## La2Pt8NiPd (P-6m2)
HSE results
theoretical bandgap: 0.00 eV

## LaY3Ni8 (Cm), neutral nickel-site vacancy (site 3 of 4), 36 atoms per supercell
r2SCAN+rVV10 results
density of states within about 0.4 eV of the Fermi energy: 0.636 states/eV per atom

## In6Al3GaP10 (C2)
SevenNet-0 (machine-learned potential) results
Hill-averaged shear modulus GH: 29.17 GPa
VRH Young's modulus: 76.16 GPa
highest Γ-point phonon frequency of the simulation cell: 381.9 cm^-1
In3Ga2P5–In3Al2P5 mixing energy (I-4m2 endmembers as reference): -0.837 meV/atom
ν (Hill average): 0.305
Vickers hardness (empirical model): 4.405 GPa

## Zr2AlN (R-3m), neutral zirconium-site vacancy, 52 atoms per supercell, pure elements as reference
HSE results
remark: doubtful: it includes the strain energy of another functional's geometry
formation energy E_f: 3.12 eV